1. monoclinic HfO2 (space group P21/c), C on O's site next to Lu on Hf's site, charge +2, spin 1/2, on the O site with 3 Hf at a mean 2.08 Å, about C1 symmetry, nucleus: C with 2 O at 1.37 to 1.41 Å, 2 Hf at 2.30 to 2.50 Å and 1 Lu at 2.65 Å, part of the defect and with the most spin: PBEsol on HSE06 geometries isotropic HFCC for ¹³C 61.7 MHz, dipolar part of the ¹³C hyperfine interaction, (A∥ − A_iso)/2 52.0 MHz, net unpaired spin inside the atomic Voronoi polyhedron 0.487 electrons
2. α-cristobalite SiO₂(101) bearing 4.9 single silanols per nm² plus 2.5 added HF per nm², one impact of a neutral 50 eV Ar atom, perpendicular impact on a slab at 0 K, lateral offsets of 1.30 Å from O lying 1.1 Å below the uppermost host atom and 0.26 Å from Si lying 2.1 Å below it, depth negative above that atom: r2SCAN molecular dynamics (remark: one trajectory, not a mean) kinetic energy of the impinging particle at a simulation time of 0.8 fs 50.01 eV, kinetic energy of the impinging particle at a simulation time of 5 fs 49.95 eV, kinetic energy of the impinging particle at a simulation time of 9.2 fs 49.80 eV, kinetic energy of the impinging particle at a simulation time of 13.4 fs 49.53 eV, kinetic energy of the impinging particle at a simulation time of 17.6 fs 48.87 eV, kinetic energy of the impinging particle at a simulation time of 21.8 fs 45.36 eV